Relaxed structures from a DFT study of Sb on As's site at the perfect screw dislocation in GaAs (F-43m)

They can include metastable forms and reference structures, such as a clean host or a free molecule. Learned potentials proposed many of the starting structures, and made any amorphous part.

The defect in the dipole's cell (As287Ga288Sb, charge -1, net moment 1 μB), relaxed in r2SCAN:
576
Lattice="21.2493 -19.6576 2.0034 20.655 19.6576 -2.0062 0 0 16.0337" pbc="T T T"
Ga 30.106 10.237 -0.966
Ga 13.842 6.886 -0.676
As 13.846 9.338 -0.742
As 27.772 9.482 -0.748
As 25.463 6.185 -0.562
Ga 16.159 10.176 -0.595
Ga 23.126 10.261 -0.566
As 16.157 12.631 -0.555
Ga 25.43 13.562 -0.589
As 18.513 6.122 -0.505
Ga 20.824 6.963 -0.487
As 20.813 9.419 -0.528
As 23.116 12.718 -0.503
Ga 18.464 13.474 -0.469
Ga 18.542 3.669 -0.362
As 18.441 15.927 -0.318
Ga 20.738 16.784 -0.29
Ga 40.744 0.401 0.034
As 20.665 19.233 -0.017
Ga 5.791 0.486 0.114
Ga 29.94 0.581 0.282
Ga 14.121 -2.954 0.379
As 5.689 2.925 0.385
Ga 35.976 3.603 0.446
Ga 28.006 -2.819 0.451
As 33.669 2.732 0.627
Ga 8.004 3.699 0.618
As 11.852 -3.881 0.693
As 8.01 6.164 0.73
As 30.407 -6.954 0.826
Ga 11.81 -6.296 0.775
Ga 31.287 6.953 0.913
As 10.338 9.403 0.978
As 31.291 9.413 0.987
As 9.459 -6.965 1.123
Ga 10.331 6.944 1.059
Ga 32.728 -6.187 1.187
As 28.938 6.258 1.216
Ga 12.669 10.176 1.214
As 32.726 -3.728 1.251
As 12.727 2.784 1.327
Ga 28.961 3.833 1.295
Ga 26.614 10.288 1.299
As 15.021 6.086 1.373
As 17.327 9.377 1.427
As 24.297 9.456 1.423
As 26.615 12.748 1.368
Ga 14.981 13.451 1.434
Ga 7.041 -2.765 1.529
Ga 15.032 3.631 1.518
As 21.992 6.156 1.525
Ga 17.334 6.921 1.475
Ga 24.304 6.999 1.451
Ga 19.639 10.217 1.477
As 19.628 12.671 1.529
Ga 21.936 13.515 1.525
As 4.741 -3.636 1.588
Ga 35.038 -2.935 1.583
As 26.668 2.901 1.57
As 10.71 -0.567 1.657
As 19.71 2.85 1.678
Ga 22.014 3.699 1.665
As 21.901 15.967 1.684
As 34.913 -0.496 1.942
Ga 12.943 0.37 1.914
Ga 26.606 0.426 1.881
As 17.496 -0.455 2.02
As 24.332 -0.397 1.97
Ga 2.284 0.44 2.01
Ga 19.788 0.402 1.967
Ga 37.224 0.362 2.018
As 6.96 -0.33 2.096
As 20.01 -16.807 2.302
Ga 22.31 -15.952 2.312
As 22.195 -3.692 2.279
Ga 17.568 -2.905 2.27
Ga 24.499 -2.837 2.314
As 22.284 -13.498 2.446
As 19.921 -6.989 2.438
Ga 22.231 -6.144 2.439
As 15.267 -3.753 2.401
As 37.164 2.806 2.401
Ga 4.534 3.734 2.408
Ga 17.623 -12.747 2.496
Ga 24.595 -12.66 2.516
As 17.618 -10.287 2.545
As 24.592 -10.204 2.543
Ga 19.932 -9.445 2.491
Ga 15.278 -6.206 2.539
As 15.308 -13.587 2.599
As 26.908 -6.907 2.594
As 29.264 -3.632 2.57
Ga 10.611 -2.912 2.612
Ga 26.906 -9.359 2.672
As 9.176 3.015 2.719
Ga 12.965 -9.477 2.764
As 12.968 -7.027 2.775
Ga 29.238 -6.091 2.765
Ga 30.051 0.609 2.799
Ga 32.47 3.634 2.768
As 32.475 6.102 2.846
Ga 30.112 10.246 3.044
Ga 9.077 0.61 3.067
As 11.525 6.109 3.132
As 33.92 -7.034 3.209
Ga 8.289 -6.097 3.192
Ga 31.579 -2.875 3.241
Ga 11.525 3.643 3.226
As 30.127 3.004 3.251
Ga 13.845 6.914 3.333
Ga 27.784 7.009 3.278
As 13.838 9.372 3.264
As 27.782 9.467 3.272
As 8.315 -3.626 3.364
As 25.469 6.184 3.445
Ga 16.155 10.191 3.413
Ga 23.122 10.254 3.443
Ga 25.425 13.555 3.411
As 18.505 6.111 3.502
Ga 20.817 6.957 3.518
As 20.809 9.413 3.479
As 16.147 12.645 3.451
As 23.114 12.71 3.502
Ga 18.457 13.484 3.54
As 36.216 -3.755 3.581
As 16.218 2.808 3.582
Ga 18.529 3.656 3.646
Ga 25.498 3.726 3.56
Ga 38.515 -2.907 3.702
Ga 3.544 -2.83 3.651
As 23.189 2.887 3.684
As 18.428 15.938 3.69
Ga 20.727 16.79 3.721
As 27.926 -0.319 3.849
As 38.449 -0.457 3.968
As 3.391 -0.392 3.994
As 20.956 -0.424 3.99
Ga 16.258 0.37 3.962
Ga 23.237 0.436 3.96
Ga 40.739 0.399 4.014
As 20.645 19.239 3.998
As 13.931 -0.483 4.065
Ga 33.818 0.316 4.069
Ga 5.656 0.443 4.076
As 31.594 -0.616 4.167
As 23.481 -16.769 4.292
Ga 18.818 -16.004 4.337
As 18.735 -3.729 4.287
Ga 21.035 -2.874 4.254
Ga 18.76 -6.182 4.437
As 25.705 -3.632 4.374
Ga 14.076 -2.927 4.386
Ga 28.016 -2.751 4.417
As 5.711 2.91 4.394
As 18.798 -13.545 4.479
As 25.763 -13.47 4.526
Ga 21.11 -12.698 4.459
As 21.104 -10.241 4.497
Ga 23.42 -9.397 4.53
As 16.451 -7.023 4.528
As 23.413 -6.939 4.468
Ga 35.961 3.613 4.472
Ga 16.455 -9.478 4.566
Ga 25.73 -6.09 4.553
Ga 14.142 -12.766 4.651
Ga 28.077 -12.647 4.695
As 14.144 -10.312 4.717
As 28.08 -10.196 4.699
As 11.743 -3.662 4.678
As 33.661 2.754 4.662
Ga 7.998 3.837 4.677
As 30.416 -6.955 4.837
Ga 11.758 -6.147 4.775
As 7.99 6.258 4.752
Ga 30.406 -9.408 4.927
Ga 31.283 6.933 4.918
As 10.341 9.417 4.984
As 31.287 9.397 4.991
As 9.45 -6.946 5.139
Ga 10.336 6.96 5.064
Ga 32.761 -6.245 5.195
As 32.775 -3.828 5.245
As 28.96 6.159 5.239
Ga 12.669 10.188 5.242
Ga 26.603 10.295 5.297
As 12.72 2.734 5.365
Ga 28.968 3.686 5.359
As 15.015 6.07 5.376
As 17.326 9.373 5.429
As 24.293 9.449 5.43
As 26.599 12.746 5.376
Ga 7.06 -2.807 5.503
Ga 15.029 3.607 5.533
As 21.987 6.156 5.53
Ga 17.33 6.915 5.482
Ga 24.3 6.99 5.456
Ga 19.639 10.216 5.483
As 19.632 12.673 5.532
Ga 14.982 13.453 5.454
Ga 21.942 13.52 5.53
As 4.746 -3.651 5.587
Ga 35.05 -2.94 5.597
As 26.646 2.919 5.583
Ga 9.041 0.558 5.672
As 19.711 2.849 5.681
Ga 22.016 3.701 5.664
As 21.913 15.976 5.684
Ga 26.753 0.473 5.835
Ga 19.772 0.399 5.935
As 17.491 -0.464 5.963
As 35.076 -0.499 5.98
As 6.834 -0.386 6.026
As 24.438 -0.379 5.974
Ga 37.329 0.36 6.028
Ga 12.847 0.329 6.129
Ga 2.28 0.441 6.051
As 20.003 -16.81 6.304
Ga 22.305 -15.96 6.314
As 22.209 -3.683 6.292
Ga 17.559 -2.911 6.263
Ga 24.515 -2.823 6.322
Ga 22.238 -6.138 6.449
As 15.259 -3.763 6.381
As 37.183 2.803 6.403
Ga 4.531 3.732 6.388
As 22.286 -13.504 6.452
Ga 17.621 -12.742 6.509
Ga 24.597 -12.66 6.524
As 24.592 -10.205 6.549
Ga 19.933 -9.441 6.502
As 19.926 -6.984 6.451
Ga 15.275 -6.216 6.533
As 15.308 -13.58 6.62
As 17.62 -10.282 6.558
As 26.908 -6.919 6.597
As 29.244 -3.629 6.564
Ga 12.959 -9.485 6.737
Ga 26.911 -9.376 6.674
As 12.958 -7.029 6.721
As 9.171 2.872 6.651
Ga 29.231 -6.086 6.765
Ga 10.608 -3.014 6.825
Ga 32.425 3.614 6.805
As 32.457 6.09 6.862
Ga 30.106 10.235 7.048
As 10.694 -0.589 7.081
As 31.669 -0.515 7.084
As 11.509 6.103 7.133
Ga 8.267 -6.106 7.211
Ga 31.577 -2.93 7.164
Ga 11.48 3.642 7.2
Ga 27.771 7.03 7.242
As 33.918 -7.021 7.252
Ga 13.842 6.89 7.336
As 13.845 9.343 7.265
As 27.773 9.476 7.26
As 8.271 -3.648 7.403
As 30.111 2.856 7.352
Ga 16.158 10.178 7.42
Ga 23.127 10.261 7.449
Ga 25.43 13.562 7.425
As 18.513 6.122 7.51
As 25.467 6.181 7.45
Ga 20.824 6.963 7.527
As 20.813 9.419 7.487
As 16.157 12.632 7.457
As 23.116 12.718 7.512
Ga 18.464 13.476 7.547
As 36.213 -3.754 7.605
As 16.242 2.813 7.596
Ga 25.488 3.723 7.595
Ga 38.511 -2.908 7.723
Ga 3.56 -2.822 7.652
As 23.176 2.888 7.688
Ga 18.542 3.669 7.652
As 18.442 15.93 7.695
Ga 20.739 16.786 7.725
As 27.777 -0.395 7.948
Ga 23.215 0.435 7.921
As 38.458 -0.459 8.012
As 3.488 -0.379 8.006
As 20.921 -0.421 7.978
Ga 33.776 0.306 7.99
Ga 16.425 0.378 7.963
Ga 40.734 0.401 8.039
As 20.662 19.235 7.99
As 14.184 -0.505 8.052
Ga 5.79 0.486 8.129
As 23.475 -16.766 8.301
Ga 18.825 -15.997 8.345
As 18.72 -3.722 8.292
Ga 21.023 -2.87 8.255
Ga 18.75 -6.178 8.443
As 25.691 -3.66 8.387
Ga 14.12 -2.955 8.395
Ga 29.974 0.545 8.409
As 5.689 2.925 8.401
As 18.804 -13.542 8.485
As 25.765 -13.47 8.537
Ga 21.113 -12.699 8.464
As 21.106 -10.244 8.504
Ga 23.418 -9.404 8.538
As 16.438 -7.017 8.537
As 23.408 -6.95 8.477
Ga 28.004 -2.814 8.453
Ga 35.975 3.611 8.466
Ga 16.443 -9.475 8.575
Ga 25.723 -6.112 8.56
Ga 8.004 3.699 8.634
Ga 14.124 -12.755 8.662
Ga 28.073 -12.628 8.738
As 14.122 -10.288 8.725
As 28.079 -10.179 8.724
As 11.852 -3.881 8.708
As 33.676 2.743 8.657
As 8.01 6.163 8.746
As 30.411 -6.943 8.842
Ga 11.81 -6.297 8.79
Ga 30.412 -9.404 8.938
Ga 31.288 6.956 8.926
As 10.339 9.4 8.992
As 31.291 9.416 9.003
As 9.459 -6.966 9.138
Ga 10.331 6.942 9.075
Ga 32.73 -6.161 9.209
As 28.933 6.282 9.23
Ga 12.673 10.167 9.226
As 32.723 -3.696 9.278
As 12.727 2.784 9.343
Ga 28.949 3.863 9.301
Ga 26.615 10.286 9.309
As 15.021 6.086 9.385
As 17.328 9.375 9.441
As 24.297 9.455 9.437
As 26.615 12.748 9.381
Ga 7.041 -2.765 9.545
Ga 15.032 3.63 9.532
As 21.992 6.155 9.539
Ga 17.335 6.92 9.49
Ga 24.305 6.998 9.462
Ga 19.64 10.216 9.492
As 19.629 12.671 9.544
Ga 14.987 13.442 9.452
Ga 21.937 13.515 9.541
As 4.74 -3.636 9.603
Ga 35.042 -2.929 9.616
As 26.664 2.907 9.59
As 10.71 -0.567 9.674
As 19.71 2.85 9.693
Ga 22.014 3.698 9.677
As 21.903 15.968 9.699
Ga 12.944 0.369 9.93
Ga 26.569 0.43 9.877
As 17.496 -0.454 10.033
As 34.979 -0.479 9.973
As 24.306 -0.4 9.981
Ga 2.283 0.44 10.023
Ga 19.788 0.402 9.976
Ga 37.273 0.376 10.038
As 6.959 -0.33 10.112
As 20.009 -16.807 10.313
Ga 22.308 -15.953 10.326
As 22.191 -3.694 10.295
Ga 17.568 -2.905 10.285
Ga 24.493 -2.838 10.327
As 15.267 -3.752 10.416
As 37.183 2.82 10.414
Ga 4.533 3.732 10.423
As 22.283 -13.499 10.461
Ga 17.624 -12.743 10.513
Ga 24.594 -12.663 10.531
Ga 19.932 -9.444 10.507
As 19.92 -6.989 10.455
Ga 22.23 -6.145 10.455
As 15.311 -13.58 10.617
As 17.619 -10.284 10.561
As 24.59 -10.207 10.559
As 26.901 -6.915 10.612
Ga 15.278 -6.205 10.554
As 29.244 -3.651 10.595
Ga 10.611 -2.912 10.628
Ga 26.903 -9.365 10.689
As 9.176 3.013 10.736
Ga 12.965 -9.475 10.779
As 12.968 -7.025 10.791
Ga 29.231 -6.11 10.784
Ga 32.484 3.646 10.773
Ga 29.865 0.726 10.917
As 32.475 6.113 10.864
Ga 9.076 0.609 11.083
As 11.525 6.106 11.148
Ga 30.112 10.251 11.06
As 33.928 -7.045 11.217
Ga 8.289 -6.097 11.207
Ga 11.525 3.641 11.242
Ga 31.559 -3 11.315
As 30.11 3.1 11.286
Ga 13.847 6.908 11.348
Ga 27.776 7.026 11.292
As 13.841 9.364 11.278
As 27.779 9.479 11.288
As 8.314 -3.626 11.38
Ga 16.158 10.184 11.429
Ga 25.426 13.553 11.426
As 18.505 6.111 11.518
As 25.466 6.189 11.462
Ga 20.818 6.956 11.534
As 20.81 9.412 11.495
Ga 23.123 10.253 11.458
As 16.153 12.638 11.468
As 23.114 12.709 11.518
As 36.232 -3.763 11.596
As 16.218 2.809 11.598
Ga 25.488 3.731 11.577
Ga 18.461 13.48 11.557
Ga 38.529 -2.907 11.721
Ga 3.545 -2.831 11.667
As 23.182 2.89 11.7
Ga 18.53 3.655 11.662
As 18.436 15.935 11.708
Ga 20.733 16.79 11.739
As 27.826 -0.328 11.886
As 38.479 -0.455 11.99
As 3.389 -0.392 12.009
As 20.944 -0.425 12.005
Ga 16.26 0.371 11.978
Ga 23.218 0.44 11.973
Ga 40.762 0.402 12.033
As 20.652 19.239 12.022
As 13.933 -0.483 12.082
Ga 5.654 0.442 12.092
Ga 34.019 0.416 12.095
As 23.481 -16.769 12.306
As 18.733 -3.728 12.304
Ga 21.032 -2.874 12.27
Sb 31.629 -0.535 12.334
Ga 18.832 -15.995 12.352
As 25.69 -3.636 12.394
Ga 14.077 -2.927 12.402
Ga 27.998 -2.767 12.44
As 5.71 2.909 12.411
As 18.805 -13.538 12.495
As 25.762 -13.473 12.542
Ga 21.115 -12.695 12.475
As 21.106 -10.238 12.513
Ga 23.42 -9.398 12.547
As 16.451 -7.02 12.544
As 23.41 -6.94 12.485
Ga 18.76 -6.181 12.453
Ga 36.008 3.656 12.483
Ga 16.457 -9.474 12.582
Ga 25.726 -6.095 12.571
Ga 14.145 -12.757 12.665
Ga 28.076 -12.653 12.712
As 14.145 -10.305 12.733
As 28.077 -10.202 12.716
As 11.743 -3.661 12.695
As 33.711 2.817 12.673
Ga 7.997 3.834 12.694
Ga 11.758 -6.146 12.791
As 7.988 6.254 12.77
Ga 30.405 -9.423 12.945
As 30.416 -6.972 12.855
Ga 31.281 6.944 12.933
As 10.342 9.408 13.003
As 31.287 9.406 13.008
Ga 10.335 6.953 13.082
As 9.45 -6.942 13.155
Ga 32.774 -6.311 13.22
As 32.805 -3.9 13.28
As 28.949 6.199 13.264
Ga 12.675 10.163 13.263
Ga 26.602 10.297 13.318
As 12.72 2.734 13.382
Ga 28.941 3.742 13.38
As 15.015 6.069 13.395
As 17.327 9.371 13.448
As 24.292 9.451 13.448
As 26.599 12.748 13.395
Ga 7.06 -2.807 13.52
As 21.986 6.156 13.548
Ga 17.331 6.913 13.499
Ga 24.298 6.993 13.475
Ga 19.641 10.214 13.5
Ga 14.988 13.44 13.47
Ga 21.944 13.519 13.547
As 4.746 -3.652 13.603
Ga 35.073 -2.961 13.61
As 26.634 2.929 13.603
Ga 15.029 3.606 13.551
As 19.633 12.671 13.55
Ga 9.04 0.557 13.688
As 19.709 2.85 13.699
Ga 22.013 3.702 13.684
As 21.915 15.974 13.703
Ga 26.691 0.482 13.871
As 17.491 -0.463 13.982
As 35.155 -0.51 14.001
As 6.832 -0.387 14.043
As 24.397 -0.379 13.996
Ga 19.771 0.4 13.957
Ga 12.849 0.329 14.146
Ga 2.286 0.441 14.072
Ga 37.393 0.371 14.061
As 20.012 -16.807 14.32
Ga 22.311 -15.958 14.331
As 22.203 -3.682 14.31
Ga 17.558 -2.91 14.281
Ga 24.506 -2.823 14.344
As 15.26 -3.761 14.398
As 37.2 2.811 14.419
Ga 4.531 3.732 14.406
As 22.288 -13.503 14.469
Ga 17.638 -12.724 14.525
Ga 24.598 -12.661 14.541
Ga 19.939 -9.434 14.519
As 19.926 -6.979 14.469
Ga 22.237 -6.137 14.467
As 15.327 -13.549 14.635
As 17.627 -10.27 14.575
As 24.59 -10.207 14.567
As 26.901 -6.927 14.614
Ga 15.276 -6.214 14.55
As 29.226 -3.653 14.585
Ga 26.909 -9.384 14.691
As 12.958 -7.025 14.739
As 9.17 2.87 14.668
Ga 12.96 -9.48 14.754
Ga 29.225 -6.111 14.783
Ga 10.609 -3.014 14.842
Ga 32.44 3.636 14.813
As 32.46 6.105 14.875
As 31.654 -0.607 15.047
As 10.694 -0.589 15.098
Ga 8.268 -6.104 15.228
Ga 31.572 -3.044 15.18
Ga 11.48 3.641 15.219
As 11.509 6.101 15.153
As 33.929 -7.053 15.278
As 30.117 2.884 15.331
Ga 27.766 7.038 15.276
As 8.271 -3.648 15.42
As 36.224 -3.766 15.622
As 16.242 2.814 15.615
Ga 25.483 3.728 15.618
Ga 38.52 -2.911 15.739
Ga 3.561 -2.823 15.67
As 23.174 2.889 15.709
As 27.753 -0.402 15.943
Ga 33.815 0.315 15.935
As 3.49 -0.38 16.027
As 20.917 -0.42 16.003
Ga 16.425 0.379 15.983
Ga 23.209 0.437 15.957
As 14.184 -0.505 16.07
As 38.472 -0.465 16.052
As 23.476 -16.766 16.32
As 18.719 -3.721 16.31
Ga 21.022 -2.869 16.276
Ga 18.84 -15.991 16.364
As 25.69 -3.659 16.403
As 18.811 -13.537 16.503
Ga 21.119 -12.696 16.482
As 21.108 -10.242 16.521
As 23.408 -6.949 16.494
Ga 18.75 -6.176 16.462
As 25.765 -13.471 16.555
Ga 16.446 -9.472 16.594
Ga 23.42 -9.402 16.557
As 16.438 -7.014 16.555
Ga 25.723 -6.111 16.579
Ga 14.131 -12.747 16.679
As 14.124 -10.282 16.742
As 28.076 -10.183 16.741
Ga 28.072 -12.63 16.756
Ga 30.41 -9.412 16.956
